DFT results

MS-PBEl run on Ni12AlAs3 [P4/mmm] finished: density of electronic states g(E) within roughly 0.4 eV on either side of the Fermi level = 0.795 states/eV per atom